Simulation summary

clean W(110) surface, Ga atom (bonded to 3 C, and to 3 W of the surface) of intact adsorbed GaMe3, 0.88 nm⁻² coverage
functional: PBEsol ΔSCF on r²SCAN+rVV10 geometries
remark: not checked against measurements; at best metastable, as a reacted form is lower
work-function-corrected Ga 2p3/2 core-level shift relative to Ga bonded to 3 C in gaseous GaMe3 (adsorbate-free surface Φ added): -2.05 eV

clean Ta(110) surface, Ga atom (in C2H5Ga; bonded to C, and to 3 Ta of the surface) of reacted GaEt3 (split into C2H5Ga (on Ta), C2H5 (on Ta), C2H4 (on Ta) and H (on Ta)), 0.81 nm⁻² coverage
functional: PBEsol ΔSCF on r²SCAN+rVV10 geometries
remark: not checked against measurements; other products may be lower
ΔBE Ga 2p3/2 + φ (ref. Ga bonded to 3 C in gaseous GaEt3, φ of the adsorbate-free surface): -1.85 eV

amorphous InGaZnO4 with 6.9 OH per nm², surface Ga atom (bonded to 4 O; 4.7 Å below the adsorbate-free surface's top heavy atom) beside the adsorbed product of the step O-H* + O-AlMeCl* → (O)2AlCl* + CH4 (earlier: AlMe2Cl monomer binds at O-H and loses Me as CH4), coverage 0.86 per nm²
functional: PBEsol ΔSCF on r²SCAN+rVV10 geometries
remark: its lab check passed, but had no case like this; one small patch, and a learned potential made the glass; the surface is metastable, as it has a lower form; the product may have lower forms
Ga 2p3/2 core-level shift with respect to the substrate line: -0.16 eV

bare GaAs(110), surface Ga atom (bonded to 3 As, and to F of the adsorbate; 2.4 Å below the adsorbate-free surface's top heavy atom) beside reacted ClF3 (split into Cl (on As), F (on As) and 2 × F (on Ga)), coverage 0.74 per nm²
functional: HSE06 ΔSCF on r²SCAN+rVV10 geometries
remark: its lab check passed, but had no case like this; other products may be lower
Ga 2p3/2 core-level shift with respect to the substrate line: 0.53 eV

bare, unpassivated (10-10) GaN, surface Ga atom (bonded to 3 N, and to O of the adsorbate; level with the adsorbate-free surface's top heavy atom; Ga-N 1.91 to 1.94 Å, Ga-adsorbate O 2.08 Å) beside intact adsorbed CO2, 1.01 nm⁻² coverage
functional: r²SCAN ΔSCF on r²SCAN+rVV10 geometries
remark: its lab check passed, but had no case like this
Ga 2p3/2 core-level shift with respect to the substrate line: 1.09 eV
Ga 2p3/2 BE shift from the substrate line (initial-state part only): 0.88 eV
screening component of the substrate-referenced gallium 2p3/2 binding-energy shift: 0.21 eV

hydroxylated β-Ga2O3(010) (5.8 terminal OH/nm², 5.8 bridging OH/nm²), Ga atom (in C4H10GaO; bonded to O and C, and to 2 O of the surface) of the adsorbed product of the step O-GaEt2* + N2O → O-GaEt(OEt)* + N2 (earlier: GaEt3 binds at O-H and loses Et as C2H6), 0.73 nm⁻² coverage
functional: r²SCAN ΔSCF on r²SCAN+rVV10 geometries
remark: its lab check passed, but had no case like this; the product may have lower forms
Ga 2p3/2 core-level shift with respect to the substrate line: 0.43 eV
Ga 2p3/2 BE shift from the substrate line (initial-state part only): 0.53 eV
screening component of the substrate-referenced gallium 2p3/2 binding-energy shift: -0.10 eV

H/Ge(100)-(2×1) (1 ML, one H per dimer atom), Ga atom (in C2H6Ga; bonded to 2 C, and to Ge of the surface) of reacted GaMe3 (split into C2H6Ga (on Ge) and CH3 (on Ge)), 0.78 nm⁻² coverage
functional: r²SCAN ΔSCF on r²SCAN+rVV10 geometries
remark: not checked against measurements; other products may be lower
chemical shift of the Ga 2p3/2 binding energy referenced to Ga bonded to 3 C in trimethylgallium (TMG) vapor: -1.23 eV
initial-state component of the Ga 2p3/2 core-level shift (CLS) with respect to Ga bonded to 3 C in the free GaMe3 molecule: 0.96 eV
gallium 2p3/2 core-level shift, final-state component, relative to Ga bonded to 3 C in gaseous trimethylgallium (TMGa): -2.19 eV